First-principles data

* scandium trialuminide in Pm-3m, #221, unsupported 1.88-nm-thick nanosheet with (110) faces, made, 13 atomic planes, both outermost planes Al, [1-10] transport at 300 K: PBEsol on rescaled r2SCAN geometries (remark: not checked against measurements) ballistic conductance per width (Fermi level shifted by -0.2 eV) 9.11 G₀/nm, ballistic conductance per width (Fermi level shifted by -0.1 eV) 9.78 G₀/nm, ballistic conductance per width (Fermi level shifted by +0.1 eV) 10.5 G₀/nm, ballistic conductance per width (Fermi level shifted by +0.2 eV) 11.0 G₀/nm
* iridium monosilicide in Pnma, #62, unsupported 0.63-nm-thick nanosheet with (001) faces, made, 8-atomic-layer slab, both surfaces Si-terminated, unrelaxed spacing of 0.89 Å to the subsurface Ir layer, T = 300 K, transport along [100]: PBEsol + non-self-consistent spin-orbit coupling on rescaled r2SCAN geometries (remark: not checked against measurements; very sensitive to the Fermi level) ballistic conductance per width 1.71 G₀/nm, ballistic conductance per cross-sectional area 0.211 ×10¹⁵ S/m², ratio to the bulk's ballistic conductance per area 1.10, ratio to the bulk's conductivity (at the same constant relaxation time) 1.20
* AlIr in Pm-3m, #221, unsupported 0.64-nm-thick nanosheet with (110) faces, made, 3 ML, T = 300 K, I ∥ [1-10]: PBEsol on rescaled r2SCAN geometries (remark: not checked against measurements) ballistic conductance per width (Fermi level shifted by -0.2 eV) 7.36 G₀/nm, ballistic conductance per width (Fermi level shifted by -0.1 eV) 7.26 G₀/nm, ballistic conductance per width (Fermi level shifted by +0.1 eV) 6.75 G₀/nm, ballistic conductance per width (Fermi level shifted by +0.2 eV) 6.91 G₀/nm
* iridium in Fm-3m, #225, unsupported 1.78-nm-thick nanosheet with (111) faces, made, slab of 8 atomic layers, ordered N adlayer (7.8 atoms/nm²) on the top surface, 300 K, transport along [1-21]: RPBE on rescaled r2SCAN geometries (remark: not checked against measurements) ballistic conductance per width 33.6 G₀/nm, ballistic conductance per cross-sectional area 1.45 ×10¹⁵ S/m², ratio to the bulk's ballistic conductance per area 0.734, ratio to the bulk's conductivity (at the same constant relaxation time) 0.546, ratio to the clean film's ballistic conductance (along the same crystal direction) 0.885
* nickel disilicide in Fm-3m, #225, unsupported 3.11-nm-thick nanosheet with (111) faces, made, 30-atomic-layer slab, both surfaces Si-terminated, unrelaxed spacing of 0.78 Å to the subsurface Ni layer, T = 300 K, transport along [1-21]: DFT-r2SCAN (remark: not checked against measurements) ballistic conductance per width (Fermi level shifted by -0.2 eV) 16.1 G₀/nm, ballistic conductance per width (Fermi level shifted by -0.1 eV) 17.7 G₀/nm, ballistic conductance per width (Fermi level shifted by +0.1 eV) 19.5 G₀/nm, ballistic conductance per width (Fermi level shifted by +0.2 eV) 20.8 G₀/nm
* TaP in I41md, free-standing 1.09 nm thick (112) film, 10 atomic layers, unlike faces with the top one Ta-terminated, 300 K, current along [1-10]: PBEsol on rescaled r2SCAN geometries (remark: not checked against measurements; functionals differ widely on its moments) ballistic conductance per width 3.78 G₀/nm, ballistic conductance per cross-sectional area 0.271 ×10¹⁵ S/m², ratio to the bulk's ballistic conductance per area 5.00, ratio to the bulk's conductivity (at the same constant relaxation time) 2.00
* RhAl in Pm-3m, free-standing 1.8 nm thick (111) film, 21 atomic layers, both faces Al-terminated, 300 K, current along [1-21]: PBEsol on rescaled r2SCAN geometries (remark: not checked against measurements) ballistic conductance per width (Fermi level shifted by -0.2 eV) 10.0 G₀/nm, ballistic conductance per width (Fermi level shifted by -0.1 eV) 10.5 G₀/nm, ballistic conductance per width (Fermi level shifted by +0.1 eV) 10.4 G₀/nm, ballistic conductance per width (Fermi level shifted by +0.2 eV) 9.21 G₀/nm
* copper dialuminide in I4/mcm, #140, unsupported 0.99-nm-thick nanosheet with (110) faces, made, ordered oxygen adsorption at 4.9 atoms/nm² on the upper face of a slab of 9 atomic planes, each side ending in Al initially 1.35 Å from the Al plane beneath, conduction along [1-1-1] at 300 K: DFT-r2SCAN (remark: not checked against measurements) ballistic conductance per width 7.56 G₀/nm, ballistic conductance per cross-sectional area 0.592 ×10¹⁵ S/m², ratio to the bulk's ballistic conductance per area 0.620, ratio to the bulk's conductivity (at the same constant relaxation time) 0.410, ratio to the clean film's ballistic conductance (along the same crystal direction) 0.632
* titanium monosilicide in Pnma, #62, unsupported 1.25-nm-thick nanosheet with (001) faces, made, film of 20 atomic layers at 300 K, two Si/Ti surface layers, each 1.13 Å from the adjacent Si/Ti layer as cleaved, current flow parallel to [100]: RPBE on rescaled r2SCAN geometries (remark: not checked against measurements) ballistic conductance per width 3.66 G₀/nm, ballistic conductance per cross-sectional area 0.225 ×10¹⁵ S/m², ratio to the bulk's ballistic conductance per area 0.925, ratio to the bulk's conductivity (at the same constant relaxation time) 0.402
* molybdenum in Im-3m, #229, unsupported 1.1-nm-thick nanosheet with (100) faces, made, slab of 7 atomic layers, ordered F adlayer (10.1 atoms/nm²) on the top surface, 300 K, transport along [001]: PBEsol on rescaled r2SCAN geometries (remark: not checked against measurements) ballistic conductance per width 13.5 G₀/nm, ballistic conductance per cross-sectional area 0.959 ×10¹⁵ S/m², ratio to the bulk's ballistic conductance per area 0.730, ratio to the bulk's conductivity (at the same constant relaxation time) 0.441
* metallic rhodium in Fm-3m, #225, unsupported 1.14-nm-thick nanosheet with (100) faces, made, 6 ML, T = 300 K, I ∥ [011]: PBEsol + non-self-consistent spin-orbit coupling on rescaled r2SCAN geometries (remark: not checked against measurements) ballistic conductance per width (Fermi level shifted by -0.2 eV) 26.2 G₀/nm, ballistic conductance per width (Fermi level shifted by -0.1 eV) 25.6 G₀/nm, ballistic conductance per width (Fermi level shifted by +0.1 eV) 24.5 G₀/nm, ballistic conductance per width (Fermi level shifted by +0.2 eV) 25.2 G₀/nm
* titanium disilicide in Fddd, #70, unsupported 2.34-nm-thick nanosheet with (001) faces, made, [100] transport at 300 K, thickness of 11 atomic layers, lattice parameters ordered a < b < c: RPBE on rescaled r2SCAN geometries (remark: not checked against measurements) ballistic conductance per width (Fermi level shifted by -0.2 eV) 17.8 G₀/nm, ballistic conductance per width (Fermi level shifted by -0.1 eV) 16.4 G₀/nm, ballistic conductance per width (Fermi level shifted by +0.1 eV) 16.4 G₀/nm, ballistic conductance per width (Fermi level shifted by +0.2 eV) 18.0 G₀/nm
* dimolybdenum nitride in I41/amd, #141, unsupported 0.79-nm-thick nanosheet with (001) faces, made, 12 atomic layers, 300 K, current along the more conductive in-plane <100> axis: RPBE on rescaled r2SCAN geometries (remark: not checked against measurements) ballistic conductance per width (Fermi level shifted by -0.2 eV) 8.10 G₀/nm, ballistic conductance per width (Fermi level shifted by -0.1 eV) 7.96 G₀/nm, ballistic conductance per width (Fermi level shifted by +0.1 eV) 7.23 G₀/nm, ballistic conductance per width (Fermi level shifted by +0.2 eV) 7.31 G₀/nm
* copper in Fm-3m, #225, unsupported 1.77-nm-thick nanosheet with (110) faces, made, 14 ML, T = 300 K, I ∥ [1-10]: PBEsol on rescaled r2SCAN geometries (remark: not checked against measurements) ballistic conductance per width (Fermi level shifted by -0.2 eV) 27.7 G₀/nm, ballistic conductance per width (Fermi level shifted by -0.1 eV) 27.3 G₀/nm, ballistic conductance per width (Fermi level shifted by +0.1 eV) 27.5 G₀/nm, ballistic conductance per width (Fermi level shifted by +0.2 eV) 27.6 G₀/nm
* WC in P-6m2, free-standing 1.77 nm thick (10-10) film, 14 atomic layers, unlike faces with the top one C-terminated, 300 K, current along [0001]: PBEsol + non-self-consistent spin-orbit coupling on rescaled r2SCAN geometries (remark: not checked against measurements; functionals differ widely on its moments) ballistic conductance per width (Fermi level shifted by -0.2 eV) 11.9 G₀/nm, ballistic conductance per width (Fermi level shifted by -0.1 eV) 11.6 G₀/nm, ballistic conductance per width (Fermi level shifted by +0.1 eV) 10.8 G₀/nm, ballistic conductance per width (Fermi level shifted by +0.2 eV) 10.8 G₀/nm
* Pt in Fm-3m, free-standing 0.68 nm thick (111) film, 3 atomic layers, 300 K, current along [10-1]: r2SCAN on rescaled PBEsol geometries (remark: not checked against measurements) ballistic conductance per width 16.1 G₀/nm, ballistic conductance per cross-sectional area 1.82 ×10¹⁵ S/m², ratio to the bulk's ballistic conductance per area 0.896, ratio to the bulk's conductivity (at the same constant relaxation time) 0.730